{"compound": "CoIr2Si6", "space_group": "P-3m1", "method": "optB86b-vdW", "mean density of states in a window of roughly ±0.2 eV centred on E_F [states/eV per atom]": 0.326}
{"compound": "ReNBr", "space_group": "P-6m2", "method": "rVV10", "mean density of states in a window of roughly ±0.2 eV centred on E_F [states/eV per atom]": 0.643}
{"compound": "In2SbBr", "space_group": "P-6m2", "method": "revTPSS", "mean density of states in a window of roughly ±0.2 eV centred on E_F [states/eV per atom]": 0.431}
{"compound": "IrCoNi₂Si₄", "space_group": "#6", "system": "-1.5% biaxial strain in the (001) plane", "method": "r2SCAN", "mean density of states in a window of roughly ±0.2 eV centred on E_F [states/eV per atom]": 0.327}
{"compound": "γ-MoC", "space_group": "#187", "system": "-0.5% uniaxial strain along [0001]", "method": "r2SCAN", "mean density of states in a window of roughly ±0.2 eV centred on E_F [states/eV per atom]": 0.199, "⟨v_F⟩ [10⁵ m/s]": 5.834, "total energy per atom referenced to zero strain [meV per atom]": 0.739, "tension-positive uniaxial stress [GPa]": -4.131}
{"compound": "TiWAl", "space_group": "#42", "system": "-2.4% uniaxial strain along [010]", "method": "PBEsol", "mean density of states in a window of roughly ±0.2 eV centred on E_F [states/eV per atom]": 0.829, "total energy per atom referenced to zero strain [meV per atom]": 7.458, "tension-positive uniaxial stress [GPa]": -6.104}
{"compound": "ordered Mg₀.₇₅Cd₀.₂₅", "space_group": "#221", "system": "+2.4% uniaxial strain along [001]", "method": "SCAN", "mean density of states in a window of roughly ±0.2 eV centred on E_F [states/eV per atom]": 0.390, "⟨v_F⟩ [10⁵ m/s]": 10.52}
{"compound": "Ta₂CoCu", "space_group": "#123", "method": "AM05", "mean density of states in a window of roughly ±0.2 eV centred on E_F [states/eV per atom]": 0.908, "⟨v_F⟩ [10⁵ m/s]": 4.169}
{"compound": "LaYPt4Si4", "space_group": "Cmmm", "method": "PBEsol", "mean density of states in a window of roughly ±0.2 eV centred on E_F [states/eV per atom]": 0.359}
{"compound": "NiSi₂", "space_group": "#225", "system": "-2% biaxial strain in the (111) plane", "method": "PW91", "mean density of states in a window of roughly ±0.2 eV centred on E_F [states/eV per atom]": 0.303, "⟨v_F⟩ [10⁵ m/s]": 6.358}
{"compound": "FeCo₂Sn₃", "space_group": "#65", "method": "AM05", "mean density of states in a window of roughly ±0.2 eV centred on E_F [states/eV per atom]": 1.067, "spin polarization ratio near the Fermi energy [%]": -61.89, "largest on-site spin moment [μB]": 1.377}
{"compound": "ZrTa₂C₂Si", "space_group": "#164", "method": "PBEsol", "mean density of states in a window of roughly ±0.2 eV centred on E_F [states/eV per atom]": 0.596}
{"compound": "Mo2CoS4", "space_group": "C2/m", "system": "-1.5% biaxial strain in the (010) plane", "method": "PBE", "mean density of states in a window of roughly ±0.2 eV centred on E_F [states/eV per atom]": 0.546, "total energy per atom referenced to zero strain [meV per atom]": 5.865, "half-trace of the in-plane stress tensor (compression negative) [GPa]": -3.891}
{"compound": "Cu₂PbGeO₄", "space_group": "#164", "method": "PBE", "mean density of states in a window of roughly ±0.2 eV centred on E_F [states/eV per atom]": 0.387}
{"compound": "CrBiMoSb₃", "space_group": "#6", "system": "-1.2% uniaxial strain along [100]", "method": "PBEsol", "mean density of states in a window of roughly ±0.2 eV centred on E_F [states/eV per atom]": 0.821, "spin polarization ratio near the Fermi energy [%]": -19.13, "largest on-site spin moment [μB]": 2.574, "total energy per atom referenced to zero strain [meV per atom]": 0.968, "tension-positive uniaxial stress [GPa]": -1.121}
{"compound": "SiGe₂C", "space_group": "#115", "system": "+0.5% uniaxial strain along [100]", "method": "optB88-vdW", "mean density of states in a window of roughly ±0.2 eV centred on E_F [states/eV per atom]": 0.061, "total energy per atom referenced to zero strain [meV per atom]": 0.229, "tension-positive uniaxial stress [GPa]": 0.845}
{"compound": "WTaS₂Se₂", "space_group": "#187", "method": "LDA (VWN)", "mean density of states in a window of roughly ±0.2 eV centred on E_F [states/eV per atom]": 0.461}
{"compound": "SrMnSi2", "space_group": "I4/mmm", "system": "at 2 GPa", "method": "PBE", "remark": "doubtful", "mean density of states in a window of roughly ±0.2 eV centred on E_F [states/eV per atom]": 0.653}
{"compound": "RuCoPtAl₃", "space_group": "#99", "method": "vdW-DF2", "mean density of states in a window of roughly ±0.2 eV centred on E_F [states/eV per atom]": 0.308, "spin polarization ratio near the Fermi energy [%]": 6.52, "largest on-site spin moment [μB]": 0.402}
{"compound": "Mn₄HgPb", "space_group": "#187", "system": "+1.2% biaxial strain in the (10-10) plane", "method": "revTPSS", "mean density of states in a window of roughly ±0.2 eV centred on E_F [states/eV per atom]": 0.830, "spin polarization ratio near the Fermi energy [%]": 12.08, "largest on-site spin moment [μB]": 3.635}
{"compound": "Pb₂ZrRuO₆", "space_group": "#107", "method": "TPSS", "mean density of states in a window of roughly ±0.2 eV centred on E_F [states/eV per atom]": 0.267, "spin polarization ratio near the Fermi energy [%]": -98.22, "largest on-site spin moment [μB]": 1.385}
{"compound": "ThGa2", "space_group": "P6/mmm", "system": "+1.5% biaxial strain in the (0001) plane", "method": "LDA", "mean density of states in a window of roughly ±0.2 eV centred on E_F [states/eV per atom]": 0.212, "total energy per atom referenced to zero strain [meV per atom]": 5.402, "half-trace of the in-plane stress tensor (compression negative) [GPa]": 2.741}
{"compound": "Nb₂Se₅", "space_group": "#139", "system": "at 1 GPa", "method": "GFN1-xTB (tight binding)", "remark": "doubtful: it relaxed to a cell whose proportions differ from the given one's by over 8%", "mean density of states in a window of roughly ±0.2 eV centred on E_F [states/eV per atom]": 0.900}
{"compound": "MnCoPtNi", "space_group": "Imma", "method": "WC", "mean density of states in a window of roughly ±0.2 eV centred on E_F [states/eV per atom]": 1.271, "spin polarization ratio near the Fermi energy [%]": 13.05, "largest on-site spin moment [μB]": 2.910}